{"formula": "t-phase Hf0.5Zr0.5O2 (P42/nmc) with 12.5% Fe (cation-site basis) and 3.12% compensating O vacancies (O-site basis)", "case": "fully relaxed Hf14Zr14Fe4O62 supercell, one special quasi-random structure", "xc": "HSE06 on r2SCAN+rVV10 geometries", "remark": "not checked against measurements; the tetragonal cell is distorted, and is tetragonal only on average", "offset of the highest occupied level from that of the polar Pca2_1 phase, aligned at the anions [eV]": 0.06, "conduction-band offset relative to the polar Pca21 phase (anion-aligned) [eV]": 0.06}
{"formula": "antipolar Pbca phase of HfO2 with 12.5% of the cations replaced by Y, another 6.25% by Ce and 3.12% of the O atoms removed for charge compensation", "case": "fully relaxed Hf26Y4Ce2O62 supercell, one special quasi-random structure", "xc": "HSE06 on r2SCAN+rVV10 geometries", "remark": "not checked against measurements; the polar phase is strongly distorted", "offset of the highest occupied level from that of the polar Pca2_1 phase, aligned at the anions [eV]": -0.06, "conduction-band offset relative to the polar Pca21 phase (anion-aligned) [eV]": 0.00}
{"formula": "antipolar Pbca phase of ZrO2 with 6.25% of the cations replaced by La, another 3.12% by Si and 1.56% of the O atoms removed for charge compensation", "case": "fully relaxed Zr29La2SiO63 supercell, one special quasi-random structure", "xc": "HSE06 on r2SCAN+rVV10 geometries", "remark": "not checked against measurements", "offset of the highest occupied level from that of the polar Pca2_1 phase, aligned at the anions [eV]": -0.04, "conduction-band offset relative to the polar Pca21 phase (anion-aligned) [eV]": -0.04}
{"formula": "P21/c monoclinic phase of HfO2 with Yb dopants at 18.8% of cation sites and charge-neutralizing O vacancies at 4.69% of sites", "case": "fully relaxed Hf26Yb6O61 supercell, one special quasi-random structure", "xc": "HSE06 on r2SCAN+rVV10 geometries", "remark": "not checked against measurements; the polar phase is strongly distorted; a more distorted form of the stress-free polar phase is lower; 4f levels left out", "offset of the highest occupied level from that of the polar Pca2_1 phase, aligned at the anions [eV]": -0.01, "conduction-band offset relative to the polar Pca21 phase (anion-aligned) [eV]": -0.37}
{"formula": "Pbca Hf0.5Zr0.5O2 with 3.12% Ge cation-site substitution and 3.12% uncompensated O-site vacancies", "case": "fully relaxed Zr16Hf15GeO62 supercell, one special quasi-random structure", "xc": "HSE06 on r2SCAN+rVV10 geometries", "remark": "not checked against measurements", "offset of the highest occupied level from that of the polar Pca2_1 phase, aligned at the anions [eV]": 0.53, "conduction-band offset relative to the polar Pca21 phase (anion-aligned) [eV]": -0.07}
{"formula": "antipolar Pbca phase of Hf0.5Zr0.5O2 with 12.5% of the cations replaced by La, another 6.25% by Ti and 3.12% of the O atoms removed for charge compensation", "case": "fully relaxed Hf13Zr13La4Ti2O62 supercell, one special quasi-random structure", "xc": "HSE06 on r2SCAN+rVV10 geometries", "remark": "not checked against measurements", "offset of the highest occupied level from that of the polar Pca2_1 phase, aligned at the anions [eV]": -0.01, "conduction-band offset relative to the polar Pca21 phase (anion-aligned) [eV]": 0.38}
{"formula": "antipolar Pbca phase of HfO2", "case": "σ_ij = 0 for all components", "xc": "HSE06 on r2SCAN+rVV10 geometries", "remark": "not checked against measurements", "offset of the highest occupied level from that of the polar Pca2_1 phase, aligned at the anions [eV]": -0.12, "conduction-band offset relative to the polar Pca21 phase (anion-aligned) [eV]": -0.20}
{"formula": "Hf0.5Zr0.5O2:La,F (P21/c monoclinic) with 12.5% cation-site La and 6.25% anion-site F", "case": "fully relaxed Hf14Zr14La4O60F4 supercell, one special quasi-random structure", "xc": "HSE06 on r2SCAN+rVV10 geometries", "remark": "not checked against measurements", "offset of the highest occupied level from that of the polar Pca2_1 phase, aligned at the anions [eV]": -0.05, "conduction-band offset relative to the polar Pca21 phase (anion-aligned) [eV]": -0.04}
{"formula": "tetragonal (P42/nmc) HfO2 with Sr on 6.25% of the cation sites and compensating vacancies on 3.12% of the O sites, with the dopants filling adjacent cation planes in turn, normal to the polar phase's b axis", "case": "stress-free, Hf30Sr2O62 cell", "xc": "HSE06 on r2SCAN+rVV10 geometries", "remark": "not checked against measurements; the tetragonal cell is distorted, and is tetragonal only on average", "offset of the highest occupied level from that of the polar Pca2_1 phase, aligned at the anions [eV]": 0.10, "conduction-band offset relative to the polar Pca21 phase (anion-aligned) [eV]": 0.68}
{"formula": "P21/c monoclinic phase of ZrO2 with Bi dopants at 18.8% of cation sites and charge-neutralizing O vacancies at 4.69% of sites", "case": "fully relaxed Zr26Bi6O61 supercell, one special quasi-random structure", "xc": "HSE06 on r2SCAN+rVV10 geometries", "remark": "not checked against measurements; a more distorted form of the stress-free polar phase is lower", "offset of the highest occupied level from that of the polar Pca2_1 phase, aligned at the anions [eV]": 0.20, "conduction-band offset relative to the polar Pca21 phase (anion-aligned) [eV]": -0.19}
{"formula": "ZrO2:Gd,Ge (P21/c monoclinic), Gd on 12.5% and Ge on 6.25% of cation sites, compensating vacancies on 3.12% of O sites", "case": "fully relaxed Zr26Gd4Ge2O62 supercell, one special quasi-random structure", "xc": "HSE06 on r2SCAN+rVV10 geometries", "remark": "not checked against measurements; the polar phase is strongly distorted; 4f levels left out", "offset of the highest occupied level from that of the polar Pca2_1 phase, aligned at the anions [eV]": -0.08, "conduction-band offset relative to the polar Pca21 phase (anion-aligned) [eV]": -0.40}
{"formula": "gallium and niobium co-doped ZrO2, monoclinic P21/c polymorph, 3.12% and 3.12% of cation sites respectively", "case": "fully relaxed Zr30GaNbO64 supercell, one special quasi-random structure", "xc": "HSE06 on r2SCAN+rVV10 geometries", "remark": "not checked against measurements", "offset of the highest occupied level from that of the polar Pca2_1 phase, aligned at the anions [eV]": 0.00, "conduction-band offset relative to the polar Pca21 phase (anion-aligned) [eV]": -0.05}